Relaxed structures from a DFT study of Al(CH2CHCH2)I adsorbed on Al-terminated NiAl(100)

They can include metastable forms and reference structures, such as a clean host or a free molecule. Learned potentials proposed many of the starting structures, and made any amorphous part.

A slab (Al49C3H5INi36), relaxed in rev-vdW-DF2 with the first 48 atoms held:
94
Lattice="10.3862 0 0 -3.9947 9.5872 0 0 0 25" pbc="T T F"
Al 1.997 0.4 6
Al 5.992 1.198 6
Al -0.399 1.997 6
Al 3.595 2.796 6
Al 7.59 3.595 6
Al 1.198 4.394 6
Al 5.193 5.193 6
Al -1.198 5.992 6
Al 2.796 6.791 6
Al 6.791 7.59 6
Al 0.399 8.389 6
Al 4.394 9.188 6
Ni 0 0 7.44
Ni 3.995 0.799 7.44
Ni 7.989 1.598 7.44
Ni 1.598 2.397 7.44
Ni 5.593 3.196 7.44
Ni -0.799 3.995 7.44
Ni 3.196 4.794 7.44
Ni 7.19 5.593 7.44
Ni 0.799 6.392 7.44
Ni 4.794 7.19 7.44
Ni -1.598 7.989 7.44
Ni 2.397 8.788 7.44
Al 1.997 0.4 8.881
Al 5.992 1.198 8.881
Al -0.399 1.997 8.881
Al 3.595 2.796 8.881
Al 7.59 3.595 8.881
Al 1.198 4.394 8.881
Al 5.193 5.193 8.881
Al -1.198 5.992 8.881
Al 2.796 6.791 8.881
Al 6.791 7.59 8.881
Al 0.399 8.389 8.881
Al 4.394 9.188 8.881
Ni 0 0 10.321
Ni 3.995 0.799 10.321
Ni 7.989 1.598 10.321
Ni 1.598 2.397 10.321
Ni 5.593 3.196 10.321
Ni -0.799 3.995 10.321
Ni 3.196 4.794 10.321
Ni 7.19 5.593 10.321
Ni 0.799 6.392 10.321
Ni 4.794 7.19 10.321
Ni -1.598 7.989 10.321
Ni 2.397 8.788 10.321
Al -0.367 1.998 11.745
Al 4.389 9.154 11.746
Al 2.015 0.418 11.78
Al 5.977 1.222 11.781
Al 3.602 2.781 11.79
Al 7.56 3.584 11.769
Al 1.206 4.408 11.789
Al 5.191 5.173 11.772
Al -1.232 5.99 11.758
Al 2.802 6.783 11.772
Al 6.815 7.574 11.761
Al 0.392 8.436 11.759
Ni 8.055 1.541 13.15
Ni -0.833 3.965 13.171
Ni 3.232 4.746 13.228
Ni 0.746 6.465 13.156
Ni 4.854 7.129 13.217
Ni 2.367 8.822 13.231
Ni 6.386 9.572 13.16
Ni 1.641 2.451 13.288
Ni 5.521 3.235 13.334
Ni 7.118 5.538 13.306
Ni -1.553 8.021 13.266
Ni 3.995 0.857 13.394
Al -1.229 5.959 14.55
Al 2.817 6.825 14.53
Al 1.937 0.408 14.602
Al 6.078 1.226 14.593
Al -0.389 1.976 14.577
Al 7.613 3.517 14.584
Al 1.079 4.443 14.647
Al 6.822 7.616 14.579
Al 4.408 9.143 14.568
Al 0.422 8.393 14.678
Al 5.167 5.234 14.828
Al 3.54 2.832 14.858
Al 2.224 5.502 16.663
C 3.63 3.065 16.883
C 5.079 5.14 16.856
H 4.521 2.461 17.167
H 5.965 4.536 17.157
H 2.756 2.56 17.33
H 5.242 6.154 17.265
C 3.806 4.494 17.423
I 0.611 7.826 17.394
H 3.815 4.498 18.53

A slab (Al49C3H5INi36), relaxed in rev-vdW-DF2 with the first 48 atoms held:
94
Lattice="10.3862 0 0 -3.9947 9.5872 0 0 0 25" pbc="T T F"
Al 1.997 0.4 6
Al 5.992 1.198 6
Al -0.399 1.997 6
Al 3.595 2.796 6
Al 7.59 3.595 6
Al 1.198 4.394 6
Al 5.193 5.193 6
Al -1.198 5.992 6
Al 2.796 6.791 6
Al 6.791 7.59 6
Al 0.399 8.389 6
Al 4.394 9.188 6
Ni 0 0 7.44
Ni 3.995 0.799 7.44
Ni 7.989 1.598 7.44
Ni 1.598 2.397 7.44
Ni 5.593 3.196 7.44
Ni -0.799 3.995 7.44
Ni 3.196 4.794 7.44
Ni 7.19 5.593 7.44
Ni 0.799 6.392 7.44
Ni 4.794 7.19 7.44
Ni -1.598 7.989 7.44
Ni 2.397 8.788 7.44
Al 1.997 0.4 8.881
Al 5.992 1.198 8.881
Al -0.399 1.997 8.881
Al 3.595 2.796 8.881
Al 7.59 3.595 8.881
Al 1.198 4.394 8.881
Al 5.193 5.193 8.881
Al -1.198 5.992 8.881
Al 2.796 6.791 8.881
Al 6.791 7.59 8.881
Al 0.399 8.389 8.881
Al 4.394 9.188 8.881
Ni 0 0 10.321
Ni 3.995 0.799 10.321
Ni 7.989 1.598 10.321
Ni 1.598 2.397 10.321
Ni 5.593 3.196 10.321
Ni -0.799 3.995 10.321
Ni 3.196 4.794 10.321
Ni 7.19 5.593 10.321
Ni 0.799 6.392 10.321
Ni 4.794 7.19 10.321
Ni -1.598 7.989 10.321
Ni 2.397 8.788 10.321
Al -0.404 1.988 11.747
Al 1.202 4.419 11.742
Al 2.005 0.411 11.758
Al 5.995 1.199 11.788
Al 3.612 2.801 11.77
Al 7.582 3.594 11.774
Al 5.198 5.17 11.764
Al -1.202 5.998 11.759
Al 2.804 6.789 11.783
Al 6.786 7.577 11.776
Al 0.384 8.392 11.758
Al 4.386 9.183 11.77
Ni 1.602 2.47 13.177
Ni -0.782 3.995 13.156
Ni 3.174 4.799 13.249
Ni 4.803 7.186 13.214
Ni 2.373 8.784 13.174
Ni 6.376 9.564 13.207
Ni 4.033 0.786 13.277
Ni 7.981 1.563 13.262
Ni 5.616 3.144 13.288
Ni 7.184 5.592 13.295
Ni 0.821 6.431 13.252
Ni -1.643 7.989 13.255
Al 1.966 0.459 14.535
Al -0.373 2.024 14.541
Al 5.168 5.171 14.549
Al 3.587 2.783 14.605
Al 7.635 3.576 14.611
Al 1.181 4.424 14.605
Al -1.18 5.955 14.566
Al 0.337 8.378 14.619
Al 2.813 6.808 14.729
Al 4.451 9.176 14.676
Al 6.021 1.16 14.786
Al 6.806 7.595 14.757
C 6.084 7.858 16.642
Al 2.537 8.77 16.598
H 9.591 0.382 16.732
C 5.057 9 16.691
H 5.576 6.909 16.901
I -0.16 8.238 17.322
H 6.873 8.001 17.405
C 4.044 8.931 17.853
H 8.01 0.262 18.458
H 4.208 8.067 18.512

A slab (Al49C3H5INi36), relaxed in rev-vdW-DF2 with the first 48 atoms held:
94
Lattice="10.3862 0 0 -3.9947 9.5872 0 0 0 25" pbc="T T F"
Al 1.997 0.4 6
Al 5.992 1.198 6
Al -0.399 1.997 6
Al 3.595 2.796 6
Al 7.59 3.595 6
Al 1.198 4.394 6
Al 5.193 5.193 6
Al -1.198 5.992 6
Al 2.796 6.791 6
Al 6.791 7.59 6
Al 0.399 8.389 6
Al 4.394 9.188 6
Ni 0 0 7.44
Ni 3.995 0.799 7.44
Ni 7.989 1.598 7.44
Ni 1.598 2.397 7.44
Ni 5.593 3.196 7.44
Ni -0.799 3.995 7.44
Ni 3.196 4.794 7.44
Ni 7.19 5.593 7.44
Ni 0.799 6.392 7.44
Ni 4.794 7.19 7.44
Ni -1.598 7.989 7.44
Ni 2.397 8.788 7.44
Al 1.997 0.4 8.881
Al 5.992 1.198 8.881
Al -0.399 1.997 8.881
Al 3.595 2.796 8.881
Al 7.59 3.595 8.881
Al 1.198 4.394 8.881
Al 5.193 5.193 8.881
Al -1.198 5.992 8.881
Al 2.796 6.791 8.881
Al 6.791 7.59 8.881
Al 0.399 8.389 8.881
Al 4.394 9.188 8.881
Ni 0 0 10.321
Ni 3.995 0.799 10.321
Ni 7.989 1.598 10.321
Ni 1.598 2.397 10.321
Ni 5.593 3.196 10.321
Ni -0.799 3.995 10.321
Ni 3.196 4.794 10.321
Ni 7.19 5.593 10.321
Ni 0.799 6.392 10.321
Ni 4.794 7.19 10.321
Ni -1.598 7.989 10.321
Ni 2.397 8.788 10.321
Al 5.998 1.196 11.738
Al 7.63 3.586 11.746
Al 5.18 5.222 11.728
Al 2.002 0.395 11.784
Al -0.354 1.993 11.786
Al 3.572 2.814 11.757
Al 1.199 4.4 11.801
Al -1.187 5.978 11.78
Al 2.759 6.796 11.791
Al 6.779 7.588 11.768
Al 0.372 8.39 11.782
Al 4.397 9.161 11.769
Ni 5.597 3.24 13.048
Ni 8.011 1.57 13.146
Ni 7.182 5.567 13.142
Ni 4.033 0.888 13.199
Ni 3.253 4.806 13.248
Ni 2.339 8.829 13.243
Ni 1.684 2.404 13.328
Ni -0.781 3.987 13.324
Ni 0.685 6.416 13.348
Ni 4.779 7.145 13.272
Ni -1.664 7.909 13.263
Ni 6.414 9.53 13.28
Al 2.048 0.37 14.598
Al 6.02 1.271 14.6
Al -0.385 1.954 14.598
Al 7.581 3.51 14.592
Al 1.253 4.415 14.62
Al 5.261 5.17 14.649
Al 2.752 6.817 14.599
Al 0.336 8.463 14.591
Al 4.359 9.194 14.588
Al 3.685 2.825 14.728
Al 6.746 7.572 14.71
Al -1.293 5.924 14.783
Al 5.688 3.224 16.5
C 6.855 6.672 16.539
C -2.08 6.145 16.645
C 5.747 5.596 16.686
H 4.77 6.072 16.904
H -1.46 6.905 17.153
H -2.01 5.225 17.253
H 6.668 7.42 17.332
H 5.954 5.022 17.619
I 5.772 2.437 18.921

A slab (Al49C3H5INi36), relaxed in rev-vdW-DF2 with the first 48 atoms held:
94
Lattice="10.3862 0 0 -3.9947 9.5872 0 0 0 25" pbc="T T F"
Al 1.997 0.4 6
Al 5.992 1.198 6
Al -0.399 1.997 6
Al 3.595 2.796 6
Al 7.59 3.595 6
Al 1.198 4.394 6
Al 5.193 5.193 6
Al -1.198 5.992 6
Al 2.796 6.791 6
Al 6.791 7.59 6
Al 0.399 8.389 6
Al 4.394 9.188 6
Ni 0 0 7.44
Ni 3.995 0.799 7.44
Ni 7.989 1.598 7.44
Ni 1.598 2.397 7.44
Ni 5.593 3.196 7.44
Ni -0.799 3.995 7.44
Ni 3.196 4.794 7.44
Ni 7.19 5.593 7.44
Ni 0.799 6.392 7.44
Ni 4.794 7.19 7.44
Ni -1.598 7.989 7.44
Ni 2.397 8.788 7.44
Al 1.997 0.4 8.881
Al 5.992 1.198 8.881
Al -0.399 1.997 8.881
Al 3.595 2.796 8.881
Al 7.59 3.595 8.881
Al 1.198 4.394 8.881
Al 5.193 5.193 8.881
Al -1.198 5.992 8.881
Al 2.796 6.791 8.881
Al 6.791 7.59 8.881
Al 0.399 8.389 8.881
Al 4.394 9.188 8.881
Ni 0 0 10.321
Ni 3.995 0.799 10.321
Ni 7.989 1.598 10.321
Ni 1.598 2.397 10.321
Ni 5.593 3.196 10.321
Ni -0.799 3.995 10.321
Ni 3.196 4.794 10.321
Ni 7.19 5.593 10.321
Ni 0.799 6.392 10.321
Ni 4.794 7.19 10.321
Ni -1.598 7.989 10.321
Ni 2.397 8.788 10.321
Al 1.217 4.383 11.734
Al -1.213 5.994 11.727
Al 1.988 0.401 11.775
Al 5.985 1.203 11.776
Al -0.414 2.001 11.767
Al 3.609 2.81 11.773
Al 7.589 3.579 11.779
Al 5.221 5.186 11.796
Al 2.805 6.799 11.775
Al 6.761 7.583 11.783
Al 0.399 8.412 11.757
Al 4.407 9.174 11.771
Ni 0.781 6.376 13.124
Ni 7.946 1.525 13.24
Ni 1.594 2.407 13.214
Ni -0.763 4.066 13.218
Ni 3.223 4.829 13.217
Ni -1.626 7.958 13.196
Ni 2.432 8.81 13.182
Ni 10.331 0.02 13.284
Ni 4.007 0.855 13.257
Ni 5.626 3.126 13.327
Ni 7.261 5.564 13.274
Ni 4.728 7.189 13.339
Al 0.366 8.406 14.5
Al 1.983 0.388 14.593
Al -0.419 2.058 14.558
Al 3.573 2.827 14.616
Al 7.646 3.546 14.585
Al 1.239 4.417 14.553
Al 5.237 5.172 14.622
Al -1.149 6.029 14.633
Al 6.791 7.585 14.587
Al 2.72 6.767 14.726
Al 5.969 1.121 14.84
Al 4.388 9.163 14.774
C 8.004 0.122 16.68
C 6.58 0.735 16.79
Al 1.422 7.732 16.753
H 8.774 0.864 16.96
H 6.651 1.748 17.237
I -0.769 6.085 17.374
H 4.133 8.866 17.383
C 1.683 9.462 17.704
H 4.678 0.324 17.838
H 2.143 9.366 18.706

A slab (Al49C3H5INi36), relaxed in rev-vdW-DF2 with the first 48 atoms held:
94
Lattice="10.3862 0 0 -3.9947 9.5872 0 0 0 25" pbc="T T F"
Al 1.997 0.4 6
Al 5.992 1.198 6
Al -0.399 1.997 6
Al 3.595 2.796 6
Al 7.59 3.595 6
Al 1.198 4.394 6
Al 5.193 5.193 6
Al -1.198 5.992 6
Al 2.796 6.791 6
Al 6.791 7.59 6
Al 0.399 8.389 6
Al 4.394 9.188 6
Ni 0 0 7.44
Ni 3.995 0.799 7.44
Ni 7.989 1.598 7.44
Ni 1.598 2.397 7.44
Ni 5.593 3.196 7.44
Ni -0.799 3.995 7.44
Ni 3.196 4.794 7.44
Ni 7.19 5.593 7.44
Ni 0.799 6.392 7.44
Ni 4.794 7.19 7.44
Ni -1.598 7.989 7.44
Ni 2.397 8.788 7.44
Al 1.997 0.4 8.881
Al 5.992 1.198 8.881
Al -0.399 1.997 8.881
Al 3.595 2.796 8.881
Al 7.59 3.595 8.881
Al 1.198 4.394 8.881
Al 5.193 5.193 8.881
Al -1.198 5.992 8.881
Al 2.796 6.791 8.881
Al 6.791 7.59 8.881
Al 0.399 8.389 8.881
Al 4.394 9.188 8.881
Ni 0 0 10.321
Ni 3.995 0.799 10.321
Ni 7.989 1.598 10.321
Ni 1.598 2.397 10.321
Ni 5.593 3.196 10.321
Ni -0.799 3.995 10.321
Ni 3.196 4.794 10.321
Ni 7.19 5.593 10.321
Ni 0.799 6.392 10.321
Ni 4.794 7.19 10.321
Ni -1.598 7.989 10.321
Ni 2.397 8.788 10.321
Al 7.575 3.631 11.749
Al 1.198 4.356 11.748
Al 2.002 0.387 11.769
Al 5.946 1.19 11.764
Al -0.394 1.987 11.764
Al 3.611 2.774 11.774
Al 5.199 5.216 11.78
Al -1.204 6.016 11.762
Al 2.834 6.798 11.756
Al 6.792 7.573 11.78
Al 0.39 8.389 11.776
Al 4.398 9.201 11.791
Ni 7.914 1.658 13.144
Ni 0.873 6.343 13.144
Ni 1.65 2.322 13.247
Ni -0.83 4.029 13.204
Ni 3.184 4.771 13.166
Ni 2.395 8.771 13.225
Ni -3.952 9.537 13.201
Ni 3.904 0.741 13.348
Ni 5.614 3.228 13.262
Ni 7.197 5.627 13.335
Ni 4.833 7.274 13.325
Ni -1.646 8.025 13.274
Al -0.403 2.026 14.492
Al 5.96 1.176 14.562
Al 3.614 2.821 14.615
Al 7.608 3.602 14.645
Al 1.201 4.351 14.57
Al 5.135 5.206 14.596
Al -1.112 6.015 14.558
Al 2.808 6.766 14.591
Al 0.413 8.306 14.594
Al 4.344 9.279 14.716
Al 6.771 7.579 14.803
Al 1.925 0.411 14.868
Al 9.308 0.98 16.745
C -3.081 7.973 16.708
C -2.471 9.4 16.813
H -2.337 7.205 16.99
H -1.465 9.334 17.274
I 7.708 3.195 17.385
H 6.464 7.85 17.414
C 0.648 0.721 17.704
H 1.093 1.724 17.832
H 0.537 0.274 18.71
